Calculated properties

formula	space group	method	remark	result
AlTi4Te8	F-43m	r2SCAN+rVV10	-	rate of change of the band gap with pressure -20.6 meV/GPa; computed ∂E_g/∂(ln V) 1.00 eV; computed derivative of the smallest direct gap with respect to ln V 1.15 eV; normalized volume derivative of the magnetic moment, (V/M)(dM/dV) 0.56; B 48.6 GPa
SrLa3Ti4O12	P1	r2SCAN+U	-	elastic stiffness constant C45 -0.1 GPa; elastic stiffness constant C46 0.5 GPa; elastic stiffness constant C56 0.0 GPa
BaTe2	C2/c	r2SCAN+rVV10	-	conduction-band density-of-states effective mass 0.41 m_e; electron effective density of states (Nc) at 300 K 6.6e+18 cm⁻³; energy difference between the first and second conduction bands 0.23 eV; effective hole mass 1.2 m_e; hole DOS mass m_dh 3.6 m_e; effective density of states in the valence band at 300 K 1.7e+20 cm⁻³
Sc2Co2Si	C2/c	DFT (r2SCAN)	-	electronic DOS at the Fermi energy 0.46 per eV per atom
RaPoI	Immm	r2SCAN+rVV10	-	energy above the hull (EAH) 42 meV atom⁻¹; cohesive energy of the solid 3.44 eV atom⁻¹; mass density 6.53 g/cm^3; DFT+SOC formation energy -1.538 eV atom⁻¹
Ho6Co2Al	Immm	DFT (r2SCAN)	-	E_f -0.22 eV atom⁻¹
Li2Co3O6	Cc	r2SCAN+U	-	E_f -1.47 eV atom⁻¹
Sr3Mn2TaO9	P-3m1	r2SCAN+U shifted to the HSE06 gap	-	ordinary index n_o at 589 nm (E ⊥ c) 2.78; n (E ∥ c, λ = 589 nm) 2.56
Mg2CoRuSb2	Ibam	DFT (r2SCAN)	metallic, and in good metals electrons carry most of the heat	Pugh's ratio B/G 2.05; P-wave velocity V_P 4.70 km s⁻¹; transverse elastic wave velocity v_t 2.55 km s⁻¹; mean sound speed 2.85 km s⁻¹; Debye temperature (Θ_D) 319 K; minimum lattice contribution to the thermal conductivity 0.77 W/mK
Mg7In2Ga2	C2/m	DFT (r2SCAN)	-	reflectance at a wavelength of 450 nm 82 %; reflectance at a wavelength of 550 nm 82 %; reflectance at a wavelength of 633 nm 81 %; reflectance at a wavelength of 650 nm 81 %
ScFe6P4	P-6m2	DFT (r2SCAN)	-	elastic stiffness constant C11 263 GPa; elastic stiffness constant C12 56.5 GPa; elastic stiffness constant C13 69.4 GPa; elastic stiffness constant C33 267 GPa; elastic stiffness constant C44 106 GPa
AgCoS2	P6_3/mmc	DFT (r2SCAN)	-	shear modulus μ 33.5 GPa; Young's modulus E 90.4 GPa; Poisson ratio 0.35; mass density 5.59 g/cm^3; B 97.2 GPa; universal anisotropy 5.8